Computed values

Q: What does LAK on r²SCAN geometries give for an O atom (bonded to 3 Ga and 1 Zn; 2.72 Å from the defect) at an O vacancy holding two H (charge 0; as two H on metals; the missing O was bonded to 2 Ga and 1 Zn; nearest metals Ga at 1.7 Å, Zn at 2.6 Å, Ga at 2.6 Å, Ga at 3.1 Å and Ga at 3.1 Å) in amorphous In-Ga-Zn oxide (In:Ga:Zn = 1:2:1) (remark: such values missed their lab check; a learned potential made the glass; includes a lasting rearrangement of the glass)?
A: The ¹⁷O quadrupolar coupling constant C_Q is 3.86 MHz.

Q: What does PBEsol give for the band of the O-H stretch of OH bonded to Si (one mode per cell) at the reacting site after the step Ru(chd)(CO)3 → Ru(chd)(CO)2* + CO (chd = 1,3-cyclohexadiene) on α-cristobalite SiO2(101) slab bearing 4.9 single silanols (≡Si-OH) per square nanometer of surface (lateral cell size 1.6 nm²) (remark: the product may have lower forms)?
A: The mean bond length ⟨r⟩ of the stretching bonds is 0.972 Å.

Task: estimate the r2SCAN result for an O vacancy with Mg in place of Hf beside it near the interface of amorphous HfO2 on amorphous SiO2 (d_int = 0.3 Å (in a-HfO2, from interface #1)) (remark: one site in one model; the glass itself may hold the carrier; the same calculation in HSE06 missed its lab check).
Answer: 0/-2 trap level above the valence band edge of amorphous HfO2 3.63 eV

Task: estimate the PBEsol (partly with r²SCAN force constants) + T-matrix and Boltzmann transport result for interstitial Fe in monoclinic HfO2 [P21/c] (charge +2, 2 unpaired electrons, no free-carrier scattering, averaged over directions) (remark: the same calculation in r2SCAN missed its lab check on dopants that give free carriers; the defect's scattering is probably a little low; leaves out scattering by the defect's spin or reorientation; the host's anharmonic force constants fit less well than usual; sensitive to a small gap between the defect's levels).
Answer: concentration of defects at which the phonon thermal conductivity at 300 K falls by 10% 4.9e+19 cm⁻³ and concentration of defects at which the phonon thermal conductivity at 300 K falls by 50% 7.6e+20 cm⁻³